DFT results

compound & space group & system & functional & remark & result \\
\hline
HfZrO4 & Pc & Al on Hf's site next to interstitial H, an ordered alloy, in its lowest form at each charge & HSE06 & not checked against measurements & lowest principal value of the elastic dipole (positive if it expands the crystal) (charge -2, Fermi level at the valence band top) -3.6 eV; middle principal value of the elastic dipole (positive if it expands the crystal) (charge -2, Fermi level at the valence band top) -0.8 eV; highest principal value of the elastic dipole (positive if it expands the crystal) (charge -2, Fermi level at the valence band top) 10.5 eV \\
β-N$_4$Si$_3$ & P6$_3$/m & Mg$_{\mathrm{i}}$, in the most stable geometry along its diffusion pathway & r²SCAN & not checked against measurements & lowest principal value of the elastic dipole (positive if it expands the crystal) (charge +2, Fermi level at the valence band top) 0.2 eV; middle principal value of the elastic dipole (positive if it expands the crystal) (charge +2, Fermi level at the valence band top) 5.4 eV; highest principal value of the elastic dipole (positive if it expands the crystal) (charge +2, Fermi level at the valence band top) 5.4 eV \\
beta-Ga$_2$O$_3$ & - & N$_{\mathrm{i}}$, in the most stable geometry along its diffusion pathway & r²SCAN & a rival form or path lies close; not checked against measurements & lowest principal value of the elastic dipole (positive if it expands the crystal) (charge +3, Fermi level at the valence band top) 5.4 eV; middle principal value of the elastic dipole (positive if it expands the crystal) (charge +3, Fermi level at the valence band top) 9.9 eV; highest principal value of the elastic dipole (positive if it expands the crystal) (charge +3, Fermi level at the valence band top) 21.5 eV \\
hexagonal close-packed Ru & - & B$_{\mathrm{i}}$, in the most stable geometry along its diffusion pathway & PBEsol & this method missed its lab check & lowest principal value of the elastic dipole (positive if it expands the crystal) 18.0 eV; middle principal value of the elastic dipole (positive if it expands the crystal) 18.0 eV; highest principal value of the elastic dipole (positive if it expands the crystal) 19.9 eV \\
wurtzite GaN & P6$_3$mc & nearest-neighbor H$_{\mathrm{i}}$–B$_{\mathrm{Ga}}$ pair, ground-state configuration in each charge state & r²SCAN & not checked against measurements & lowest principal value of the elastic dipole (positive if it expands the crystal) (charge +1, Fermi level at the valence band top) -12.9 eV; middle principal value of the elastic dipole (positive if it expands the crystal) (charge +1, Fermi level at the valence band top) -8.7 eV; highest principal value of the elastic dipole (positive if it expands the crystal) (charge +1, Fermi level at the valence band top) 5.6 eV \\
monoclinic HfO$_2$ & - & Cu$_{\mathrm{i}}$, ground-state configuration in each charge state & r²SCAN & not checked against measurements & lowest principal value of the elastic dipole (positive if it expands the crystal) (charge -1, Fermi level at the valence band top) 7.7 eV; middle principal value of the elastic dipole (positive if it expands the crystal) (charge -1, Fermi level at the valence band top) 12.3 eV; highest principal value of the elastic dipole (positive if it expands the crystal) (charge -1, Fermi level at the valence band top) 20.3 eV \\
monoclinic O$_2$Zr & P2$_1$/c & Ca$_{\mathrm{Zr}}$, ground-state configuration in each charge state & DD-r2SCAN & not checked against measurements & lowest principal value of the elastic dipole (positive if it expands the crystal) (charge -2, Fermi level at the valence band top) 6.0 eV; middle principal value of the elastic dipole (positive if it expands the crystal) (charge -2, Fermi level at the valence band top) 9.6 eV; highest principal value of the elastic dipole (positive if it expands the crystal) (charge -2, Fermi level at the valence band top) 17.4 eV \\
4H-CSi & - & Co$_{\mathrm{Si}}$, ground-state configuration in each charge state & DD-r2SCAN & the spin is unsure; not checked against measurements & lowest principal value of the elastic dipole (positive if it expands the crystal) (charge -1, Fermi level at the valence band top) 3.0 eV; middle principal value of the elastic dipole (positive if it expands the crystal) (charge -1, Fermi level at the valence band top) 5.1 eV; highest principal value of the elastic dipole (positive if it expands the crystal) (charge -1, Fermi level at the valence band top) 8.8 eV \\
zinc-blende GaP & - & nearest-neighbor V$_{\mathrm{P}}$–N$_{\mathrm{P}}$ pair, ground-state configuration in each charge state & DD-r2SCAN & not checked against measurements & lowest principal value of the elastic dipole (positive if it expands the crystal) (charge +3, Fermi level at the valence band top) -3.1 eV; middle principal value of the elastic dipole (positive if it expands the crystal) (charge +3, Fermi level at the valence band top) -1.7 eV; highest principal value of the elastic dipole (positive if it expands the crystal) (charge +3, Fermi level at the valence band top) 3.4 eV \\
α-Al$_2$O$_3$ & - & N$_{\mathrm{i}}$, ground-state configuration in each charge state & r²SCAN & the supercell may bias an open shell's anisotropy; not checked against measurements & lowest principal value of the elastic dipole (positive if it expands the crystal) (charge 0) 10.5 eV; middle principal value of the elastic dipole (positive if it expands the crystal) (charge 0) 12.5 eV; highest principal value of the elastic dipole (positive if it expands the crystal) (charge 0) 28.7 eV \\
bixbyite In$_2$O$_3$ & - & Cr$_{\mathrm{In}}$, ground-state configuration in each charge state & HSE06 & the supercell may bias an open shell's anisotropy; not checked against measurements & lowest principal value of the elastic dipole (positive if it expands the crystal) (charge 0) -9.4 eV; middle principal value of the elastic dipole (positive if it expands the crystal) (charge 0) -9.4 eV; highest principal value of the elastic dipole (positive if it expands the crystal) (charge 0) -8.2 eV \\
BN & F-43m & Cr on B's site, in its lowest form at each charge & r²SCAN & not checked against measurements & lowest principal value of the elastic dipole (positive if it expands the crystal) (charge -1, Fermi level at the valence band top) 24.7 eV; middle principal value of the elastic dipole (positive if it expands the crystal) (charge -1, Fermi level at the valence band top) 30.7 eV; highest principal value of the elastic dipole (positive if it expands the crystal) (charge -1, Fermi level at the valence band top) 30.7 eV \\
diamond cubic Si & - & Rh$_{\mathrm{i}}$, ground-state configuration in each charge state & DD-r2SCAN & - & lowest principal value of the elastic dipole (positive if it expands the crystal) (charge -1, Fermi level at the valence band top) 2.0 eV; middle principal value of the elastic dipole (positive if it expands the crystal) (charge -1, Fermi level at the valence band top) 3.5 eV; highest principal value of the elastic dipole (positive if it expands the crystal) (charge -1, Fermi level at the valence band top) 3.5 eV \\
2H-AlN & - & nearest-neighbor V$_{\mathrm{N}}$–Si$_{\mathrm{Al}}$ pair, ground-state configuration in each charge state & DD-r2SCAN & not checked against measurements & lowest principal value of the elastic dipole (positive if it expands the crystal) (charge +1, Fermi level at the valence band top) -10.5 eV; middle principal value of the elastic dipole (positive if it expands the crystal) (charge +1, Fermi level at the valence band top) -4.4 eV; highest principal value of the elastic dipole (positive if it expands the crystal) (charge +1, Fermi level at the valence band top) 4.0 eV \\
rhombohedral perovskite AlLaO$_3$ & - & Si$_{\mathrm{Al}}$, ground-state configuration in each charge state & HSE06 & rough, as the host's stress is far from linear; not checked against measurements & lowest principal value of the elastic dipole (positive if it expands the crystal) (charge +1, Fermi level at the valence band top) -5.8 eV; middle principal value of the elastic dipole (positive if it expands the crystal) (charge +1, Fermi level at the valence band top) -5.8 eV; highest principal value of the elastic dipole (positive if it expands the crystal) (charge +1, Fermi level at the valence band top) -5.1 eV \\
α-quartz O$_2$Si & P3$_2$21 & nearest-neighbor H$_{\mathrm{i}}$–C$_{\mathrm{Si}}$ pair, ground-state configuration in each charge state & DD-r2SCAN & not checked against measurements & lowest principal value of the elastic dipole (positive if it expands the crystal) (charge -1, Fermi level at the valence band top) -7.0 eV; middle principal value of the elastic dipole (positive if it expands the crystal) (charge -1, Fermi level at the valence band top) -1.3 eV; highest principal value of the elastic dipole (positive if it expands the crystal) (charge -1, Fermi level at the valence band top) 7.3 eV \\
hafnon (HfO$_4$Si) & - & nearest-neighbor V$_{\mathrm{Si}}$–V$_{\mathrm{O}}$ pair, ground-state configuration in each charge state & HSE06 & the supercell may bias an open shell's anisotropy; not checked against measurements & lowest principal value of the elastic dipole (positive if it expands the crystal) (charge -3, Fermi level at the valence band top) 9.9 eV; middle principal value of the elastic dipole (positive if it expands the crystal) (charge -3, Fermi level at the valence band top) 10.7 eV; highest principal value of the elastic dipole (positive if it expands the crystal) (charge -3, Fermi level at the valence band top) 20.1 eV \\
MnP-type NiSi & - & nearest-neighbor V$_{\mathrm{Ni}}$–Zr$_{\mathrm{Ni}}$ pair, in the most stable geometry along its diffusion pathway & PBEsol & a rival form or path lies close; not checked against measurements & lowest principal value of the elastic dipole (positive if it expands the crystal) 1.5 eV; middle principal value of the elastic dipole (positive if it expands the crystal) 6.0 eV; highest principal value of the elastic dipole (positive if it expands the crystal) 15.3 eV \\
A-La$_2$O$_3$ & - & nearest-neighbor H$_{\mathrm{i}}$–H$_{\mathrm{i}}$ pair, ground-state configuration in each charge state & r²SCAN & not checked against measurements & lowest principal value of the elastic dipole (positive if it expands the crystal) (charge +2, Fermi level at the valence band top) 8.4 eV; middle principal value of the elastic dipole (positive if it expands the crystal) (charge +2, Fermi level at the valence band top) 11.1 eV; highest principal value of the elastic dipole (positive if it expands the crystal) (charge +2, Fermi level at the valence band top) 16.1 eV \\
diamond-cubic Ge & Fd-3m & interstitial Be, in the lowest form on its migration path & r²SCAN & this method missed its lab check & lowest principal value of the elastic dipole (positive if it expands the crystal) (charge +2, Fermi level at the valence band top) 4.6 eV; middle principal value of the elastic dipole (positive if it expands the crystal) (charge +2, Fermi level at the valence band top) 4.6 eV; highest principal value of the elastic dipole (positive if it expands the crystal) (charge +2, Fermi level at the valence band top) 7.9 eV \\
GaInO$_4$Zn & P2/m & Sn$_{\mathrm{Ga}}$, chemically ordered cations, lowest-energy relaxed structure in each charge state & r²SCAN & not checked against measurements & lowest principal value of the elastic dipole (positive if it expands the crystal) (charge +1, Fermi level at the valence band top) 7.6 eV; middle principal value of the elastic dipole (positive if it expands the crystal) (charge +1, Fermi level at the valence band top) 8.9 eV; highest principal value of the elastic dipole (positive if it expands the crystal) (charge +1, Fermi level at the valence band top) 13.6 eV \\
hcp Co & P6$_3$/mmc & Y$_{\mathrm{Co}}$ & PBEsol & the same calculation in RPBE missed its lab check & lowest principal value of the elastic dipole (positive if it expands the crystal) 17.7 eV; middle principal value of the elastic dipole (positive if it expands the crystal) 17.7 eV; highest principal value of the elastic dipole (positive if it expands the crystal) 20.8 eV \\
fluorite-type CoSi$_2$ & - & nearest-neighbor V$_{\mathrm{Si}}$–As$_{\mathrm{Si}}$ pair, in the most stable geometry along its diffusion pathway & r²SCAN & a rival form or path lies close; not checked against measurements & lowest principal value of the elastic dipole (positive if it expands the crystal) -3.4 eV; middle principal value of the elastic dipole (positive if it expands the crystal) -3.3 eV; highest principal value of the elastic dipole (positive if it expands the crystal) 0.0 eV \\
Mo & Im-3m & Ga on Mo's site next to a vacancy of Mo, in the lowest form on its migration path & RPBE & the same calculation in PBEsol missed its lab check & lowest principal value of the elastic dipole (positive if it expands the crystal) -11.3 eV; middle principal value of the elastic dipole (positive if it expands the crystal) -9.5 eV; highest principal value of the elastic dipole (positive if it expands the crystal) -9.5 eV \\
MgO & Fm$\bar{3}$m & nearest-neighbor N$_{\mathrm{O}}$–F$_{\mathrm{O}}$ pair, ground-state configuration in each charge state & HSE06 & not checked against measurements & lowest principal value of the elastic dipole (positive if it expands the crystal) (charge 0) 5.3 eV; middle principal value of the elastic dipole (positive if it expands the crystal) (charge 0) 5.5 eV; highest principal value of the elastic dipole (positive if it expands the crystal) (charge 0) 5.9 eV \\